Simulation summary

optB88-vdW//r²SCAN+rVV10 run on amorphous Si3N4 with 4.3 NH2 and 4.3 NH per nm², reaction [C2HN3]H* + RuO4 → [C2HN3]ORuO2(OH)* at a full inhibitor layer of 1,2,4-triazole (bound by triazole + NH2* → C2H2N3* + NH3; 3.4 per nm²), less one molecule per cell,, 1.16 nm² cell (remark: not checked against measurements; its edge-sharing tetrahedra may be unusually reactive; one patch of a glass that a learned potential made; the slab has a lower form) finished: E_TS relative to the separated reactants = 0.50 eV, barrier height measured from the adsorbed state = 1.20 eV, adsorbed-product state energy with respect to the isolated reactants = -1.30 eV
optB88-vdW//r²SCAN+rVV10 run on clean C54-TiSi2(001) surface, reaction Hf(NMe2)4 → C8H23HfN4* + H* (by C-H scission; Hf(NMe2)4 = tetrakis(dimethylamido)hafnium) at a full inhibitor layer of pyridine (bound by pyridine → C5H4N* + H*; 3.8 per nm²), lateral cell area: 1.57 nm² (remark: not checked against measurements; the slab has a lower form) finished: E_TS relative to the separated reactants = 1.47 eV, barrier height measured from the adsorbed state = 2.40 eV, inhibitor-induced shift in transition-state energy (inhibited minus uninhibited surface, each at its best site) = 3.78 eV, adsorbed-product state energy with respect to the isolated reactants = 0.55 eV
optB88-vdW//r²SCAN+rVV10 run on a-SiO2 slab with 4.1 surface OH per nm², reaction O-H* + MoO2Cl2 → O-MoO2Cl* + HCl at a full inhibitor layer of (3-aminopropyl)triethoxysilane (bound by APTES + H* → SiC7H18NO2* + C2H6O; 1.4 per nm²), lateral cell area: 1.45 nm² (remark: not checked against measurements; an unconfirmed saddle; one patch of a glass that a learned potential made; the slab has a lower form) finished: E_TS relative to the separated reactants = 0.15 eV, barrier height measured from the adsorbed state = 1.17 eV
optB88-vdW//r²SCAN+rVV10 run on clean (110) surface of tungsten, reaction [C2H5O]* + Hf(OtBu)4 → OtBu* + [C2H5O]Hf(OtBu)3 (Hf(OtBu)4 = tetrakis(tert-butoxo)hafnium) at a full inhibitor layer of ethanol (bound by EtOH → C2H5O* + ½ H2; 6.7 per nm²), lateral cell area: 1.48 nm² (remark: not checked against measurements; from a constrained structure, not a true saddle) finished: E_TS relative to the separated reactants = 4.25 eV, barrier height measured from the adsorbed state = 5.36 eV